compound	symmetry	theory	result
AlPdNiLa	P3̄m1	r²SCAN	dNN(Ni–Al) 2.51 Å; dNN(Pd–Al) 2.57 Å; dNN(La–Ni) 2.74 Å
tetragonal bismuth cobaltite	-	r²SCAN+U	dNN(Co–O) 1.75 Å; dNN(Bi–O) 2.27 Å